{"compound": "WMoC2", "space_group": "Pmm2", "method": "DFT (PBE)", "average DOS within approximately ±0.2 eV of the Fermi level [states/eV per atom]": 0.191, "mean Fermi speed [10⁵ m/s]": 4.931}
{"compound": "Ta2MoCN2", "space_group": "Amm2", "system": "+3.6% shear strain between [001] and [100]", "method": "DFT (r2SCAN)", "average DOS within approximately ±0.2 eV of the Fermi level [states/eV per atom]": 0.166, "strain energy [meV per atom]": 8.231, "shear stress τ [GPa]": 6.392}
{"compound": "InB3N4", "space_group": "P-6m2", "method": "PBE+D3(BJ)", "remark": "doubtful", "average DOS within approximately ±0.2 eV of the Fermi level [states/eV per atom]": 0.132}
{"compound": "ZrSnS2Se2", "system": "sheet", "method": "DFT (PBE)", "average DOS within approximately ±0.2 eV of the Fermi level [states/eV per atom]": 0.156}
{"compound": "Cr2FeRuN", "space_group": "P4/mmm", "system": "(110) biaxial strain, ε = +2%", "method": "PW91", "average DOS within approximately ±0.2 eV of the Fermi level [states/eV per atom]": 1.252}
{"compound": "Ge3C", "space_group": "P3m1", "system": "+3.38% shear strain between [11-20] and [1-100]", "method": "DFT (PBE)", "average DOS within approximately ±0.2 eV of the Fermi level [states/eV per atom]": 0.146, "strain energy [meV per atom]": 2.890, "shear stress τ [GPa]": 1.574}
{"compound": "FeCo6Pt", "space_group": "P4/mmm", "system": "(110) biaxial strain, ε = -0.75%", "method": "DFT (PBEsol)", "average DOS within approximately ±0.2 eV of the Fermi level [states/eV per atom]": 1.166, "spin polarisation near the Fermi level [%]": -61.06, "maximum site-projected spin moment [μ_B]": 2.526, "strain energy [meV per atom]": 2.068, "avg. in-plane stress (+ = tension) [GPa]": -3.512}
{"compound": "dhcp palladium", "space_group": "P63/mmc", "method": "DFT (PBEsol)", "average DOS within approximately ±0.2 eV of the Fermi level [states/eV per atom]": 2.194}
{"compound": "W4Ag3", "space_group": "Fmm2", "system": "-3% [001] uniaxial strain", "method": "DFT (r2SCAN)", "average DOS within approximately ±0.2 eV of the Fermi level [states/eV per atom]": 0.555, "strain energy [meV per atom]": 10.51, "uniaxial stress σ (positive in tension) [GPa]": -6.851}
{"compound": "TiSnNbS6", "space_group": "Cm", "method": "rev-vdW-DF2", "remark": "doubtful", "average DOS within approximately ±0.2 eV of the Fermi level [states/eV per atom]": 0.294}
{"compound": "CeAl4", "space_group": "I4/mmm", "method": "DFT (PBEsol)", "average DOS within approximately ±0.2 eV of the Fermi level [states/eV per atom]": 1.482, "spin polarisation near the Fermi level [%]": 48.54, "maximum site-projected spin moment [μ_B]": 0.553}
{"compound": "Ag4CuAl5", "space_group": "P-6m2", "method": "DFT-LDA", "average DOS within approximately ±0.2 eV of the Fermi level [states/eV per atom]": 0.225}
{"compound": "Pd3Cu3Sn2", "space_group": "Pmm2", "method": "SCAN", "average DOS within approximately ±0.2 eV of the Fermi level [states/eV per atom]": 0.332}
{"compound": "Zr2TaMoC4", "space_group": "C2/m", "system": "(100) biaxial strain, ε = +1.5%", "method": "DFT (r2SCAN)", "average DOS within approximately ±0.2 eV of the Fermi level [states/eV per atom]": 0.360, "strain energy [meV per atom]": 9.228, "avg. in-plane stress (+ = tension) [GPa]": 8.180}
{"compound": "Ba2RuTaO6", "space_group": "P4/mmm", "system": "(001) biaxial strain, ε = +3.6%", "method": "DFT-LDA", "average DOS within approximately ±0.2 eV of the Fermi level [states/eV per atom]": 0.357, "spin polarisation near the Fermi level [%]": -27.54, "maximum site-projected spin moment [μ_B]": 0.811}
{"compound": "PbCdSSe", "space_group": "Pmm2", "system": "on the lattice of PbZnSSe", "method": "DFT (PBE)", "remark": "doubtful", "average DOS within approximately ±0.2 eV of the Fermi level [states/eV per atom]": 0.078}
{"compound": "RuNiSi4", "space_group": "R-3m", "system": "at a pressure of 2.5 GPa", "method": "LAK", "average DOS within approximately ±0.2 eV of the Fermi level [states/eV per atom]": 0.305}
{"compound": "MoReS4", "space_group": "Cm", "system": "(100) biaxial strain, ε = +1%", "method": "PBE+D3(BJ)", "average DOS within approximately ±0.2 eV of the Fermi level [states/eV per atom]": 0.478, "strain energy [meV per atom]": 1.985, "avg. in-plane stress (+ = tension) [GPa]": 1.802}
{"compound": "Co5Cu", "space_group": "P-3m1", "method": "DFT (PBE)", "average DOS within approximately ±0.2 eV of the Fermi level [states/eV per atom]": 1.060, "spin polarisation near the Fermi level [%]": -70.10, "maximum site-projected spin moment [μ_B]": 1.655}
{"compound": "AlMo", "space_group": "Cmmm", "system": "cell parameters taken from TiMo", "method": "DFT (PBE)", "remark": "doubtful", "average DOS within approximately ±0.2 eV of the Fermi level [states/eV per atom]": 0.672}
{"compound": "Ti4CN", "space_group": "I-4m2", "system": "(001) biaxial strain, ε = +1%", "method": "DFT (PBEsol)", "average DOS within approximately ±0.2 eV of the Fermi level [states/eV per atom]": 0.544, "strain energy [meV per atom]": 3.529, "avg. in-plane stress (+ = tension) [GPa]": 4.411}
{"compound": "CrB-type calcium monosilicide", "method": "DFT (PBE)", "average DOS within approximately ±0.2 eV of the Fermi level [states/eV per atom]": 0.453, "direction-averaged Drude plasma frequency [eV]": 2.949, "⟨ρλ⟩ (orientational average) [10⁻¹⁶ Ω m²]": 25.44}
{"compound": "ZrHf2NbN4", "space_group": "Cmmm", "system": "+1.2% [010] uniaxial strain", "method": "DFT (PBE)", "average DOS within approximately ±0.2 eV of the Fermi level [states/eV per atom]": 0.366, "strain energy [meV per atom]": 2.656, "uniaxial stress σ (positive in tension) [GPa]": 6.120}
{"compound": "AuCu3Sn4", "space_group": "C2/m", "method": "DFT-LDA", "average DOS within approximately ±0.2 eV of the Fermi level [states/eV per atom]": 0.315}
{"compound": "NbMoN2", "space_group": "Imm2", "method": "DFT (PBE)", "average DOS within approximately ±0.2 eV of the Fermi level [states/eV per atom]": 0.372}
{"compound": "Sr2TiMnO6", "space_group": "P4/mmm", "system": "shear strain of +3% between the [110] and [001] directions", "method": "DFT (PBE)", "remark": "not the ground state; doubtful", "average DOS within approximately ±0.2 eV of the Fermi level [states/eV per atom]": 0.074, "spin polarisation near the Fermi level [%]": 94.76}
{"compound": "δ′-NbN", "space_group": "P63/mmc", "method": "PBEsol+SOC", "average DOS within approximately ±0.2 eV of the Fermi level [states/eV per atom]": 0.209, "mean Fermi speed [10⁵ m/s]": 4.449}
{"compound": "Fe2S3 (ferric sulfide)", "space_group": "R-3c", "system": "-3% [0001] uniaxial strain", "method": "DFT (PBEsol)", "remark": "doubtful", "average DOS within approximately ±0.2 eV of the Fermi level [states/eV per atom]": 0.280}
{"compound": "IrPtNiAl3", "space_group": "P4mm", "method": "DFT (PBE)", "remark": "doubtful: the average over energy may be far from the value at the Fermi level itself, and can even change the other way", "average DOS within approximately ±0.2 eV of the Fermi level [states/eV per atom]": 0.321}
{"compound": "W2Mo3", "space_group": "R-3m", "system": "at 10 GPa", "method": "DFT (PBE)", "average DOS within approximately ±0.2 eV of the Fermi level [states/eV per atom]": 0.763}
{"compound": "RuCo3GeSi3", "space_group": "R3", "system": "(0001) biaxial strain, ε = +1.5%", "method": "r²SCAN+rVV10", "average DOS within approximately ±0.2 eV of the Fermi level [states/eV per atom]": 0.522, "spin polarisation near the Fermi level [%]": -55.08, "maximum site-projected spin moment [μ_B]": 0.502}
{"compound": "Sn3C", "space_group": "Pmn21", "method": "DFT (PBEsol)", "average DOS within approximately ±0.2 eV of the Fermi level [states/eV per atom]": 0.411}